Calculated properties

formula	symmetry	system	method	remark	result
ordered CdSiAs<sub>0.5</sub>P<sub>1.5</sub>	C2, #5	-	r2SCAN	-	electron effective mass 0.34 m₀
Sn3Ge3N8	R-3m	-	r2SCAN	doubtful	directionally averaged hole effective mass (harmonic mean) 1.098 m₀
Sr<sub>2</sub>CuO<sub>3</sub> (distrontium cuprate)	Immm, #71	uniaxial strain ∥ [001]: +2%, transverse dimensions constant	PBEsol	-	electronic density of states near the Fermi level (within about 0.2 eV) 0.121 states/eV per atom; strain energy E<sub>s</sub> 3.756 meV per atom; σ<sub>uniaxial</sub> (tensile > 0) 4.065 GPa
IrCo<sub>4</sub>	R-3m, #166	-	r2SCAN	-	calculated VBM–CBM gap 0.00 eV
MoAlSb	I4mm, #107	-	HSE06	-	electronic density of states near the Fermi level (within about 0.2 eV) 0.051 states/eV per atom
SbOBr	P4/nmm	-	r2SCAN	without LO-TO splitting	highest Γ-point phonon frequency 485 cm-1
ordered In<sub>0.2</sub>Ga<sub>0.8</sub>P	R3m, #160	-	GFN1-xTB (tight binding)	-	G<sub>VRH</sub> 37.10 GPa; E<sub>Hill</sub> 94.75 GPa; elastic stiffness c11 123.8 GPa; elastic stiffness c12 44.92 GPa; elastic stiffness c13 39.54 GPa; elastic stiffness c33 141.7 GPa
Ti3RuCoCu	P4mm	-	r2SCAN	-	electronic density of states near the Fermi level (within about 0.4 eV) 0.865 states/eV per atom